[r2SCAN with HSE06 band edges] orthorhombic Zr3O3N2 (#63), nitrogen monovacancy: unpaired electron count at charge +3 = 0.00, unpaired electron count at charge +2 = 1, unpaired electron count at charge +1 = 0.00
[r²SCAN] Ba4Nb3O12 (P63mc), (10-10) surface, ending in half a plane of O over Ba2Nb2O2, 6 O and Ba3Nb2O3: work function = 6.12 eV
[r2SCAN with HSE06 band edges] pabstite (SnBaSi3O9), potassium replacing barium (remark: further charges may be stable): emission bandwidth at 300 K for electron capture by a center of charge 0 = 0.78 eV
[r²SCAN] AlTa3C2 MAX phase, (0001) face, Ta-terminated, with C beneath: work function = 4.99 eV
[r²SCAN] WC-type niobium nitride, dilute lanthanum replacing niobium (remark: with a chemical potential of -1.63 eV for the replaced atom): heat of solution with respect to the pure elemental solute = 2.40 eV
[r2SCAN+rVV10 with HSE06 band edges] W7MoSe16 (P-6m2), Nb on Mo's site, in the growth that favours it most: defect formation energy at the valence band maximum (q = 0) = 0.36 eV, defect formation energy at the valence band maximum (q = -1) = 0.45 eV
[r²SCAN] tetragonal La-Co-Sn compound La6Co13Sn (#140), (103) face, Co-terminated, with La and 3 Co beneath: work function = 3.25 eV
[HSE06] Ag0.125Cu0.875AlS2 (#122), randomly substituted solid solution: theoretical Eg^SOC = 3.09 eV, theoretical band gap bowing parameter = 0.51 eV